Relaxed structures from a DFT study of these cases:
- C on O's site with added H near the interface of amorphous Al2O3 on amorphous In3GaZn2O8
- C on O's site near the interface of amorphous Al2O3 on amorphous In3GaZn2O8

They can include metastable forms and reference structures, such as a clean host or a free molecule. Learned potentials proposed many of the starting structures, and made any amorphous part.

A periodic cell (Al52CGa10In30O157Zn20, charge +3, net moment 1 μB), relaxed in r2SCAN:
270
Lattice="11 0 0 0 11 0 0 0 26.1985" pbc="T T T"
O 0.384 10.034 0.243
O 7.596 9.447 0.287
In 8.258 3.466 0.541
In 2.606 3.763 0.661
O 5.595 7.13 0.654
Zn 3.648 0.346 0.84
Zn 7.007 0.203 0.9
O 9.277 5.135 1.072
Ga 5.778 5.243 1.081
In 3.536 7.461 1.135
In 9.459 9.121 1.131
O 6.025 3.159 1.212
O 1.393 7.702 1.193
O 3.9 5.226 1.432
In 0.141 6.013 1.463
Zn 0.114 2.472 1.65
O 9.268 2.226 1.838
O 3.314 9.667 1.768
O 3.318 2.071 1.911
Zn 1.384 9.714 1.981
O 1.091 4.023 2.316
O 9.491 7.472 2.401
O 5.87 0.105 2.481
O 0.883 0.816 2.59
O 8.869 10.552 2.622
Zn 8.49 5.747 2.749
In 5.33 2.108 2.848
O 6.567 5.606 2.791
O 4.054 7.276 3.21
Zn 4.151 5.215 3.409
Ga 10.35 0.164 3.541
Ga 2.342 1.605 3.454
O 0.203 9.457 3.573
In 4.375 9.546 3.571
Zn 8.983 2.736 3.663
O 0.605 6.538 3.679
O 7.221 2.022 3.904
O 9.525 4.539 4.117
Ga 10.197 7.748 4.116
O 3.619 0.5 4.237
O 4.712 3.554 4.243
In 7.324 10.765 4.199
Zn 2.386 7.185 4.291
O 6.203 8.995 4.299
In 0.69 4.486 4.386
In 6.365 6.937 4.548
O 10.133 1.503 4.773
O 2.655 5.354 4.826
O 1.797 2.641 4.877
O 8.513 7.16 4.969
O 3.015 8.819 5.181
Zn 1.22 9.488 5.234
In 6.435 2.905 5.609
O 6.8 5.018 5.726
O 8.806 10.28 5.717
O 6.307 0.613 5.934
O 10.847 8.14 5.871
Zn 4.29 0.672 6.013
In 3.317 3.922 6.054
In 8.894 5.077 6.071
O 5.162 7.037 6.307
Zn 1.271 1.598 6.497
O 0.094 4.799 6.587
In 9.366 1.04 6.724
O 4.673 2.497 6.712
O 1.074 10.699 6.661
O 8.274 2.972 6.779
In 8.784 8.484 6.819
Zn 0.323 6.672 7.073
In 3.933 8.437 7.117
Zn 5.766 5.538 7.316
O 2.156 3.003 7.556
O 9.232 6.523 7.575
O 4.232 10.533 7.611
O 1.822 7.832 7.775
O 7.004 8.945 7.94
In 6.41 10.951 7.912
O 10.914 1.718 7.983
Ga 0.8 9.46 7.983
O 4.074 4.846 8.107
In 0.346 3.721 8.517
O 10.095 9.052 8.528
O 8.28 0.766 8.565
In 3.927 2.7 8.698
In 7.586 2.849 8.818
O 6.698 4.828 8.934
O 5.715 1.612 9.144
Zn 8.371 5.854 9.149
O 4.269 8.445 9.297
O 9.391 4.145 9.403
Zn 0.868 0.882 9.629
O 1.545 9.986 9.586
Zn 2.196 7.598 9.685
In 3.595 10.44 9.749
O 2.804 1.407 9.947
In 6.503 8.443 9.88
In 4.717 5.351 10.041
O 1.536 3.982 10.248
Ga 10.07 8.223 10.22
O 0.427 7.013 10.433
O 8.404 7.375 10.36
In 8.73 0.36 10.675
O 10.471 1.553 10.754
O 4.392 3.41 10.787
O 6.852 10.335 10.828
O 7.647 2.293 10.968
O 3.07 6.477 11.011
O 5.837 6.765 10.962
Zn 5.728 1.974 11.143
Ga 2.629 2.924 11.405
In 8.973 3.815 11.42
O 9.925 9.646 11.374
In 1.255 5.501 11.722
O 3.971 9.891 11.818
Zn 7.635 6.944 12.172
In 4.284 7.77 12.172
O 1.807 1.489 12.371
O 10.729 3.736 12.422
Ga 10.955 1.76 12.553
O 7.81 5.048 12.573
Zn 5.995 10.341 12.613
O 2.588 4.165 12.844
O 6.165 8.354 12.841
O 5.023 1.224 12.926
O 9.39 0.617 13.007
Ga 9.531 9.7 13.181
In 3.049 0.174 13.27
O 8.728 8.068 13.492
O 0.456 5.878 13.637
Zn 4.003 4.984 13.829
O 3.739 6.975 13.99
O 1.242 8.568 13.997
O 5.67 4.026 14.136
Al 10.931 4.203 14.188
Al 7.546 4.364 14.193
Ga 5.862 2.19 14.29
C 2.205 9.316 14.27
O 0.034 2.316 14.387
O 7.689 2.529 14.442
O 6.504 10.397 14.608
In 7.022 8.333 14.694
O 9.328 4.571 14.834
Al 0.725 6.981 14.912
O 9.873 10.073 14.994
In 9.227 1.168 15.137
O 7.284 5.769 15.395
O 1.92 0.78 15.513
O 2.802 9.149 15.469
O 0.858 4.221 15.797
Al 3.674 7.288 15.812
Al 1.184 2.388 15.864
O 10.232 7.21 15.869
O 5.31 1.496 15.966
Al 9.006 5.877 15.968
O 1.967 6.653 16.045
O 4.081 5.497 16.058
O 5.561 7.542 16.074
Al 6.271 -0.001 16.231
Al 9.807 8.922 16.305
O 2.943 3.118 16.396
Al 2.401 4.885 16.502
Al 5.795 5.689 16.452
Al 1.879 10.389 16.478
O 8.107 8.463 16.64
O 7.921 0.384 16.772
O 10.551 2.019 16.821
Al 4.547 2.726 17.038
O 0.381 9.62 17.071
O 5.802 4.017 17.262
O 5.552 9.772 17.322
O 8.951 4.952 17.488
Al 6.585 8.19 17.526
Al 9.654 3.309 17.567
O 3.655 7.81 17.774
O 8.031 2.728 18.018
O 6.687 6.277 18.004
O 2.813 10.556 17.991
Al 7.283 4.35 18.19
O 2.316 5.18 18.285
Al 4.147 9.403 18.331
Al 7.943 1.038 18.409
O 4.269 1.945 18.595
O 1.51 2.463 18.818
Al 0.698 9.532 18.823
Al 2.625 6.845 18.861
Al 2.662 1.137 19.05
O 6.505 0.447 19.223
O 10.323 3.419 19.227
O 1.31 7.955 19.206
Al 1.183 4.24 19.321
O 6.808 8.447 19.275
O 9.41 0.767 19.403
O 10.104 9.03 19.416
O 0.945 0.115 19.599
Al 10.976 1.727 19.555
O 0.095 5.66 19.568
Al 7.23 6.717 19.734
O 7.566 4.661 19.924
O 8.948 6.726 20.042
Al 10.661 7.353 20.01
Al 5.18 1.456 20.093
Al 9.465 4.962 20.052
O 4.502 9.319 20.117
O 3.435 6.648 20.441
Al 6.383 9.891 20.366
Al 9.458 10.299 20.415
O 3.41 0.838 20.613
O 5.935 6.296 20.877
O 1.936 4.186 20.97
O 6.004 2.744 21.05
Al 4.814 7.67 21.249
O 7.959 10.137 21.17
O 0.512 1.843 21.289
Al 6.162 4.555 21.395
O 5.606 0.268 21.46
Al 0.995 0.143 21.634
O 2.084 9.751 21.61
Al 3.829 10.359 21.614
O 9.865 4.564 21.71
Al 2.997 5.445 21.667
O 0.124 7.383 21.711
O 10.434 10.382 21.84
O 6.147 8.701 21.939
Al 1.414 3.008 22.199
O 4.411 4.519 22.225
Al 6.564 1.572 22.425
Al 1.688 8.109 22.453
Al 0.127 5.698 22.613
O 3.65 8.192 22.557
Al 7.492 9.485 22.75
O 8.219 2.217 22.775
O 1.913 6.251 22.797
O 7.21 4.806 22.88
O 2.831 2.388 23.079
Al 8.828 4.027 23.053
O 0.666 4 23.39
O 4 10.832 23.391
O 1.088 0.446 23.481
O 8.941 8.816 23.535
Al 10.386 9.906 23.527
O 7.002 0.008 23.62
Al 4.202 3.381 23.578
O 5.629 2.345 23.755
O 9.84 5.814 23.854
O 0.743 8.781 23.907
Al 2.72 0.85 23.972
O 4.998 6.348 24.094
Al 4.165 7.836 24.22
Al 6.554 5.7 24.292
Al 8.639 1.525 24.379
Al 9.248 7.301 24.509
Al 5.427 10.736 24.453
O 9.873 0.273 24.625
O 9.359 3.31 24.676
O 5.43 9.011 24.82
O 7.553 7.045 24.907
Al 0.077 3.833 25.029
O 4.048 3.364 25.349
O 2.836 8.012 25.347
Al 0.572 0.577 25.415
O 2.377 0.59 25.631
O 6.611 4.542 25.622
O 7.508 1.731 25.742
Al 5.721 2.549 25.656
Al 1.044 8.37 25.672
O 5.214 0.727 25.899
O 0.476 2.305 25.898
O 10.285 7.739 25.851
Al 6.581 8.171 25.887
O 1.037 4.949 25.993

A periodic cell (Al52CGa10In30O157Zn20, charge +4), relaxed in r2SCAN:
270
Lattice="11 0 0 0 11 0 0 0 26.1985" pbc="T T T"
O 0.403 10.068 0.249
O 7.6 9.438 0.304
In 8.279 3.458 0.514
In 2.598 3.775 0.627
O 5.618 7.12 0.655
Zn 3.634 0.365 0.836
Zn 6.981 0.186 0.897
O 9.301 5.128 1.063
Ga 5.786 5.234 1.08
In 3.562 7.468 1.133
In 9.469 9.146 1.142
O 6.034 3.164 1.215
O 1.423 7.727 1.21
O 3.905 5.227 1.429
In 0.153 6.045 1.448
Zn 0.115 2.517 1.623
O 9.275 2.236 1.846
O 3.326 9.685 1.774
O 3.327 2.093 1.913
Zn 1.394 9.733 1.979
O 1.098 4.051 2.317
O 9.495 7.481 2.411
O 5.872 0.111 2.505
O 0.883 0.852 2.581
O 8.871 10.562 2.64
Zn 8.496 5.755 2.723
In 5.336 2.12 2.843
O 6.578 5.609 2.798
O 4.08 7.28 3.219
Ga 2.343 1.632 3.446
Zn 4.134 5.208 3.396
Ga 10.359 0.2 3.522
O 0.208 9.485 3.575
In 4.384 9.57 3.57
Zn 8.984 2.755 3.66
O 0.612 6.566 3.696
O 7.225 2.035 3.912
O 9.528 4.555 4.125
Ga 10.196 7.769 4.122
O 3.6 0.512 4.249
O 4.708 3.558 4.247
In 7.328 10.777 4.207
Zn 2.4 7.199 4.281
O 6.198 9.012 4.33
In 0.691 4.51 4.375
In 6.354 6.948 4.535
O 10.131 1.512 4.784
O 2.658 5.369 4.833
O 1.789 2.661 4.873
O 8.508 7.183 4.982
O 3.024 8.83 5.183
Zn 1.232 9.509 5.222
In 6.43 2.921 5.605
O 6.793 5.03 5.728
O 8.784 10.295 5.747
O 6.302 0.633 5.94
O 10.846 8.169 5.88
Zn 4.289 0.686 6.012
In 3.308 3.919 6.045
In 8.886 5.1 6.066
O 5.176 7.055 6.321
Zn 1.252 1.61 6.478
O 0.091 4.813 6.599
In 9.35 1.058 6.726
O 4.672 2.513 6.717
O 1.108 10.708 6.664
O 8.262 2.987 6.788
In 8.772 8.491 6.824
Zn 0.323 6.686 7.056
In 3.94 8.454 7.113
Zn 5.754 5.538 7.313
O 2.15 3.005 7.551
O 9.221 6.531 7.58
O 4.237 10.547 7.614
O 1.829 7.84 7.768
In 6.412 10.964 7.912
O 10.908 1.723 7.977
O 7.001 8.962 7.96
Ga 0.793 9.462 7.965
O 4.066 4.857 8.113
In 0.341 3.723 8.514
O 10.092 9.058 8.524
O 8.275 0.78 8.573
In 3.918 2.706 8.695
In 7.579 2.856 8.824
O 6.691 4.827 8.933
O 5.707 1.616 9.149
Zn 8.364 5.853 9.149
O 4.28 8.464 9.293
O 9.388 4.147 9.405
Zn 0.861 0.878 9.621
O 1.536 9.979 9.577
Zn 2.177 7.605 9.676
In 3.58 10.441 9.744
O 2.799 1.403 9.935
In 6.5 8.45 9.892
In 4.705 5.355 10.043
O 1.536 3.989 10.237
Ga 10.062 8.226 10.211
O 0.412 7.007 10.416
O 8.394 7.378 10.354
In 8.723 0.365 10.685
O 10.47 1.551 10.749
O 4.382 3.412 10.777
O 6.838 10.345 10.823
O 7.64 2.3 10.967
O 3.061 6.498 10.997
O 5.826 6.769 10.951
Zn 5.721 1.986 11.149
Ga 2.621 2.93 11.404
In 8.978 3.81 11.424
O 9.91 9.644 11.367
In 1.254 5.509 11.716
O 3.964 9.898 11.805
Zn 7.641 6.943 12.172
In 4.278 7.776 12.172
O 1.81 1.49 12.362
O 10.74 3.735 12.408
Ga 10.954 1.754 12.55
O 7.799 5.045 12.552
Zn 5.99 10.344 12.618
O 2.592 4.178 12.829
O 6.165 8.358 12.823
O 5.015 1.226 12.921
O 9.377 0.615 12.993
Ga 9.522 9.7 13.18
In 3.044 0.176 13.277
O 8.718 8.068 13.485
O 0.452 5.884 13.622
Zn 4 4.987 13.841
O 3.741 6.982 13.985
O 1.248 8.57 13.985
O 5.667 4.019 14.111
Al 10.931 4.204 14.177
Al 7.541 4.362 14.179
Ga 5.857 2.188 14.294
C 2.216 9.31 14.264
O 0.025 2.309 14.376
O 7.686 2.525 14.428
O 6.49 10.391 14.602
In 7.011 8.325 14.691
O 9.323 4.577 14.803
Al 0.723 6.981 14.905
O 9.872 10.073 14.986
In 9.222 1.169 15.139
O 7.279 5.764 15.382
O 1.918 0.772 15.494
O 2.801 9.149 15.466
O 0.866 4.218 15.77
Al 3.673 7.286 15.815
Al 1.183 2.385 15.856
O 10.226 7.206 15.856
O 5.302 1.489 15.96
O 4.081 5.489 16.041
Al 9.004 5.866 15.956
O 1.967 6.648 16.033
O 5.56 7.535 16.072
Al 6.264 10.992 16.23
Al 9.805 8.918 16.299
O 2.938 3.111 16.395
Al 2.399 4.88 16.495
Al 5.796 5.682 16.453
Al 1.874 10.388 16.476
O 8.102 8.463 16.627
O 7.915 0.381 16.767
O 10.55 2.024 16.811
Al 4.541 2.718 17.042
O 0.376 9.617 17.069
O 5.8 4.01 17.257
O 5.549 9.763 17.319
O 8.949 4.933 17.469
Al 6.587 8.185 17.526
Al 9.649 3.295 17.585
O 3.652 7.802 17.767
O 8.025 2.714 18.024
O 6.692 6.268 18
O 2.811 10.547 17.987
Al 7.283 4.339 18.189
O 2.309 5.175 18.276
Al 4.146 9.395 18.333
Al 7.939 1.024 18.413
O 4.264 1.93 18.595
O 1.504 2.452 18.817
Al 0.694 9.521 18.823
Al 2.626 6.837 18.862
Al 2.655 1.122 19.055
O 6.503 0.429 19.23
O 10.315 3.409 19.244
O 1.309 7.943 19.206
Al 1.19 4.229 19.325
O 6.817 8.438 19.273
O 9.411 0.755 19.403
O 10.106 9.019 19.426
O 0.946 0.104 19.603
Al 10.975 1.716 19.565
O 0.101 5.642 19.597
Al 7.236 6.708 19.732
O 7.571 4.646 19.925
O 8.952 6.714 20.043
Al 10.665 7.343 20.023
Al 5.171 1.434 20.092
Al 9.467 4.955 20.077
O 4.508 9.301 20.117
O 3.446 6.639 20.436
Al 6.389 9.873 20.374
Al 9.461 10.29 20.423
O 3.411 0.812 20.614
O 5.942 6.282 20.874
O 5.995 2.724 21.048
O 1.96 4.169 20.962
Al 4.825 7.659 21.247
O 7.962 10.132 21.181
O 0.517 1.835 21.295
Al 6.156 4.541 21.387
O 5.601 0.244 21.469
Al 0.997 0.134 21.638
O 2.079 9.739 21.617
Al 3.827 10.329 21.627
Al 3.009 5.434 21.66
O 0.125 7.372 21.727
O 9.838 4.583 21.753
O 10.436 10.376 21.848
O 6.167 8.682 21.941
Al 1.437 2.996 22.196
O 4.421 4.511 22.227
Al 6.544 1.542 22.413
Al 1.694 8.1 22.46
Al 0.153 5.692 22.637
O 3.669 8.205 22.553
O 8.214 2.148 22.739
O 1.942 6.253 22.791
Al 7.511 9.464 22.759
O 7.213 4.77 22.873
Al 8.778 3.899 22.993
O 2.852 2.367 23.068
O 0.699 3.998 23.375
O 4.001 10.818 23.41
O 1.088 0.434 23.491
Al 10.407 9.906 23.538
Al 4.214 3.367 23.572
O 8.963 8.804 23.553
O 7.02 10.997 23.637
O 5.64 2.327 23.757
O 0.756 8.771 23.921
Al 2.72 0.844 23.975
O 10.007 5.821 23.988
O 5.033 6.355 24.087
Al 4.187 7.835 24.215
Al 6.583 5.688 24.285
Al 8.603 1.468 24.368
Al 9.3 7.298 24.542
Al 5.434 10.727 24.462
O 9.872 0.267 24.635
O 9.327 3.299 24.631
O 5.459 9.001 24.819
O 7.596 7.021 24.91
Al 0.025 3.941 24.991
O 4.063 3.367 25.344
Al 0.559 0.63 25.416
O 2.863 8.027 25.354
O 2.365 0.661 25.642
O 6.623 4.531 25.621
Al 5.727 2.549 25.658
Al 1.069 8.394 25.685
O 7.506 1.719 25.75
O 5.217 0.719 25.911
O 0.44 2.373 25.873
O 10.305 7.77 25.901
Al 6.609 8.151 25.879
O 1.053 4.985 25.991

A periodic cell (Al52CGa10In30O157Zn20, charge +2), relaxed in r2SCAN:
270
Lattice="11 0 0 0 11 0 0 0 26.1985" pbc="T T T"
O 0.367 10.105 0.235
O 7.571 9.44 0.29
In 8.276 3.449 0.426
In 2.563 3.775 0.61
O 5.605 7.129 0.635
Zn 6.901 0.177 0.85
Zn 3.575 0.383 0.795
O 9.303 5.113 1.024
Ga 5.769 5.237 1.053
In 3.54 7.477 1.11
In 9.438 9.157 1.142
O 5.995 3.163 1.183
O 1.395 7.755 1.201
O 3.885 5.231 1.403
In 0.142 6.057 1.443
Zn 0.077 2.521 1.61
O 3.307 9.708 1.749
O 9.23 2.243 1.804
O 3.308 2.095 1.898
Zn 1.373 9.753 1.961
O 1.085 4.033 2.313
O 9.473 7.474 2.404
O 5.864 0.116 2.489
O 0.872 0.856 2.577
Zn 8.5 5.717 2.692
O 8.88 10.555 2.651
In 5.325 2.128 2.833
O 6.577 5.614 2.764
O 4.05 7.297 3.179
Ga 2.336 1.634 3.443
Zn 4.132 5.224 3.373
Ga 10.368 0.182 3.54
In 4.383 9.571 3.537
Zn 8.969 2.751 3.626
O 0.218 9.475 3.575
O 0.603 6.552 3.667
O 7.212 2.032 3.893
O 9.53 4.548 4.105
Ga 10.191 7.756 4.112
O 3.611 0.515 4.229
O 4.719 3.584 4.226
In 7.34 10.773 4.201
Zn 2.385 7.204 4.257
O 6.204 9.006 4.285
In 0.697 4.494 4.376
In 6.397 6.941 4.511
O 10.115 1.523 4.757
O 2.656 5.375 4.809
O 1.803 2.652 4.885
O 8.52 7.182 4.988
O 3.029 8.827 5.168
Zn 1.231 9.489 5.239
In 6.463 2.903 5.612
O 6.837 5.007 5.698
O 8.819 10.283 5.738
O 6.338 0.617 5.932
O 10.858 8.142 5.862
Zn 4.326 0.662 5.992
In 3.345 3.952 6.037
In 8.919 5.075 6.072
O 5.188 7.015 6.254
Zn 1.33 1.611 6.536
O 0.114 4.804 6.584
In 9.432 1.04 6.727
O 4.681 2.494 6.667
O 1.056 10.711 6.658
O 8.312 2.971 6.775
In 8.812 8.482 6.839
Zn 0.335 6.678 7.071
In 3.974 8.42 7.079
Zn 5.827 5.547 7.296
O 2.195 3.047 7.551
O 9.253 6.511 7.582
O 4.291 10.52 7.577
O 1.83 7.834 7.765
O 7.029 8.933 7.946
In 6.481 10.95 7.91
O 10.961 1.737 8.004
Ga 0.82 9.469 7.996
O 4.132 4.853 8.066
In 0.397 3.732 8.542
O 8.359 0.751 8.559
O 10.127 9.03 8.551
In 3.99 2.698 8.663
In 7.677 2.852 8.828
O 6.761 4.826 8.896
O 5.808 1.64 9.08
Zn 8.429 5.844 9.193
O 4.298 8.387 9.208
O 9.456 4.148 9.44
O 1.566 9.996 9.585
Zn 0.931 0.907 9.716
Zn 2.242 7.549 9.664
In 3.627 10.395 9.694
O 2.882 1.377 9.855
In 6.558 8.438 9.903
In 4.76 5.349 10.017
O 1.555 3.981 10.285
Ga 10.135 8.223 10.266
O 8.464 7.382 10.368
O 0.484 7 10.475
In 8.831 0.344 10.691
O 4.447 3.397 10.717
O 10.529 1.585 10.825
O 6.946 10.33 10.796
O 7.733 2.265 10.945
O 5.895 6.748 10.928
O 3.13 6.456 10.979
Zn 5.804 1.953 11.088
Ga 2.707 2.92 11.403
O 10.01 9.653 11.414
In 9.123 3.704 11.471
O 4.086 9.807 11.691
In 1.344 5.501 11.803
Zn 7.74 6.912 12.196
In 4.358 7.732 12.186
O 1.933 1.432 12.271
O 7.921 5.003 12.539
O 10.812 3.656 12.568
Zn 6.067 10.309 12.595
Ga 0.138 1.741 12.68
O 5.173 1.194 12.792
O 2.696 4.159 12.815
O 6.272 8.312 12.82
O 9.642 0.615 13.126
In 3.151 0.024 13.21
Ga 9.741 9.665 13.268
O 8.84 8.053 13.471
O 0.556 5.816 13.729
Zn 4.045 4.961 13.903
O 3.728 6.945 13.933
O 5.733 3.996 14.072
O 1.175 8.658 14.104
Ga 5.913 2.156 14.204
Al 7.598 4.332 14.167
Al 0.027 4.152 14.339
O 7.742 2.483 14.38
O 0.412 2.294 14.533
O 6.5 10.377 14.592
In 7.139 8.355 14.693
C 1.935 9.597 14.673
O 9.36 4.5 14.857
Al 0.744 7.065 14.906
O 9.732 10.038 15.102
In 9.206 1.128 15.216
O 7.311 5.753 15.358
O 2.951 9.11 15.582
Al 3.675 7.361 15.739
O 5.266 1.502 15.856
O 10.214 7.171 15.866
O 4.086 5.556 15.991
Al 9.027 5.828 15.968
O 5.597 7.568 16.004
O 0.746 4.289 16.075
O 1.974 6.702 16.057
Al 1.161 2.478 16.198
Al 6.183 10.989 16.203
O 2.955 3.259 16.267
Al 5.794 5.73 16.404
Al 9.799 8.86 16.394
Al 2.393 4.978 16.521
Al 1.798 10.308 16.499
O 8.086 8.435 16.69
O 7.805 0.398 16.784
O 1.894 0.994 16.837
O 10.344 2.057 16.822
Al 4.513 2.754 16.919
O 0.32 9.503 17.125
O 5.75 4.047 17.202
O 5.476 9.777 17.324
O 8.852 4.962 17.509
Al 6.525 8.194 17.512
Al 9.506 3.324 17.626
O 3.806 7.67 17.843
O 6.625 6.284 18.009
O 7.877 2.741 18.054
Al 7.18 4.381 18.2
O 2.616 10.159 18.196
O 2.361 5.181 18.321
Al 7.841 1.045 18.414
O 4.181 1.902 18.425
Al 4.122 9.299 18.368
Al 2.493 1.091 18.705
O 1.381 2.557 18.813
Al 0.836 9.501 18.841
Al 2.687 6.82 18.9
O 6.408 0.44 19.23
O 1.329 7.866 19.249
O 10.13 3.401 19.294
Al 1.188 4.278 19.325
O 6.776 8.466 19.269
O 9.312 0.766 19.39
O 10.172 9.006 19.439
O 0.825 0.161 19.581
Al 10.872 1.762 19.561
O 0.042 5.616 19.576
Al 7.2 6.743 19.728
O 7.487 4.678 19.943
Al 5.025 1.451 19.974
O 8.919 6.727 20.041
Al 10.664 7.333 20.002
Al 9.407 4.958 20.081
O 4.497 9.285 20.163
O 3.315 0.81 20.409
Al 6.342 9.9 20.368
Al 9.443 10.278 20.357
O 3.445 6.642 20.5
O 5.924 6.333 20.906
O 5.867 2.76 20.965
O 1.922 4.212 20.982
O 7.934 10.142 21.142
O 0.435 1.871 21.297
Al 4.799 7.696 21.288
O 5.507 0.289 21.446
Al 6.1 4.576 21.354
Al 0.939 0.16 21.526
Al 3.752 10.411 21.522
O 2.03 9.76 21.568
Al 2.977 5.456 21.705
O 0.106 7.351 21.722
O 9.77 4.624 21.782
O 10.387 10.397 21.809
O 6.145 8.716 21.986
Al 1.387 3.011 22.173
Al 6.44 1.605 22.298
O 4.384 4.523 22.255
Al 1.672 8.104 22.444
Al 0.132 5.7 22.642
O 3.608 8.207 22.571
O 8.125 2.131 22.674
Al 7.532 9.472 22.727
O 1.912 6.266 22.834
Al 8.701 3.847 22.949
O 7.153 4.751 22.855
O 2.796 2.338 23.027
O 0.676 4.008 23.37
O 3.935 10.818 23.359
O 1.003 0.402 23.466
Al 4.154 3.338 23.548
O 8.982 8.826 23.531
Al 10.437 9.958 23.5
O 7.027 -0.001 23.635
O 5.584 2.302 23.716
Al 2.637 0.814 23.933
O 0.741 8.776 23.909
O 10.075 5.853 24.061
O 5.019 6.397 24.093
Al 4.149 7.864 24.212
Al 8.43 1.332 24.28
Al 6.557 5.699 24.258
Al 5.386 10.744 24.394
Al 9.304 7.33 24.529
O 9.806 0.277 24.614
O 9.258 3.336 24.584
O 5.415 9.033 24.818
O 7.587 7.037 24.868
Al 10.943 4.034 24.964
O 4.025 3.366 25.317
Al 0.479 0.683 25.401
O 2.835 8.056 25.36
O 2.298 0.71 25.61
Al 5.68 2.546 25.636
O 6.596 4.546 25.599
O 7.44 1.715 25.71
Al 1.037 8.423 25.675
Al 6.582 8.159 25.84
O 5.161 0.716 25.865
O 0.364 2.425 25.854
O 10.276 7.807 25.908
O 1.04 5.007 25.991
